Computed values

DFT (PBEsol) gives Ta5Mo in Cmmm, no. 65 a density of states within about 0.4 eV of the Fermi energy of 1.142 states/eV per atom.
DFT-LDA predicts that substitutional Ag on the Al site (next to 3 C) in Al8C3N4 in R-3m, no. 166 (substituted fraction x = 1/24) has a density of states within about 0.4 eV of the Fermi energy of 0.114 states/eV per atom.
r2SCAN meta-GGA predicts that a neutral Mg monovacancy in SrMgAl3 in I-4m2, no. 119 (periodic cell with 45 atoms) has a density of states within about 0.4 eV of the Fermi energy of 0.296 states/eV per atom.
HISS gives Mo substituting for Nb in Hf4NbC5 in I4/m (1 in 4) a density of states within about 0.4 eV of the Fermi energy of 0.171 states/eV per atom.
HSEsol+SOC gives Sc3GaO in Cmcm a density of states within about 0.4 eV of the Fermi energy of 0.489 states/eV per atom.
WC gives substitutional Pt on the Au site (next to 10 Au and 2 Ni) in NiAu7 in Fm-3m, no. 225 (substituted fraction x = 1/28) (remark: doubtful) a density of states within about 0.4 eV of the Fermi energy of 0.552 states/eV per atom.
DFT (PBEsol) predicts that Bi substituting for Sn (site 4 of 6) in Sn2GeSi in Pm (1 in 12) has a density of states within about 0.4 eV of the Fermi energy of 0.178 states/eV per atom.
HSE06 hybrid DFT predicts that a neutral Ti monovacancy (site 3 of 3) in Ti5Ga2N3 in R-3m, no. 166 (periodic cell with 40 atoms) has a density of states within about 0.4 eV of the Fermi energy of 0.311 states/eV per atom.
HSE12s gives Ta2Co3Ni3Al4 in I4/mmm, no. 139 a density of states within about 0.4 eV of the Fermi energy of 0.399 states/eV per atom.
r2SCAN+rVV10 predicts that substitutional Zr on the Ti site in TiNbCo5Al in P4/mmm, no. 123 (substituted fraction x = 1/4) has a density of states within about 0.4 eV of the Fermi energy of 0.431 states/eV per atom, an electron spin polarization in an energy window around EF of -12.60 %, a total spin magnetic moment of the cell of 4.054 μB and a highest spin magnetic moment among all atomic sites of 1.213 μB.
r2SCAN+D3(BJ) predicts that Pd8Al7Ga in I4/mmm (close pair) has a density of states within about 0.4 eV of the Fermi energy of 0.319 states/eV per atom and a defect pairing energy (negative when pairing is favourable) of -0.006 eV.
rSCAN predicts that layered perovskite Sr2MoO4 has a density of states within about 0.4 eV of the Fermi energy of 0.355 states/eV per atom.
HSE06 hybrid DFT gives Ti2V4Co5Ir in Imm2, no. 44 a density of states within about 0.4 eV of the Fermi energy of 0.320 states/eV per atom, an electron spin polarization in an energy window around EF of 66.68 % and a highest spin magnetic moment among all atomic sites of 1.778 μB.
DFT (PBEsol) gives Eu2ZnIn3 in Cm, no. 8 a density of states within about 0.4 eV of the Fermi energy of 2.374 states/eV per atom, an electron spin polarization in an energy window around EF of 84.40 %, a highest spin magnetic moment among all atomic sites of 6.835 μB and a mixing energy relative to EuIn2 and EuZn2 in the Imma structure of -16.72 meV atom⁻¹.
SCAN+rVV10 gives substitutional Sn on the Ge site in Mg2Ir5B2Ge in P4/mbm, no. 127 (substituted fraction x = 1/4) a density of states within about 0.4 eV of the Fermi energy of 0.140 states/eV per atom.
DFT (PBEsol) gives YCu4Al2 in I4/mmm, no. 139 a density of states within about 0.4 eV of the Fermi energy of 0.364 states/eV per atom.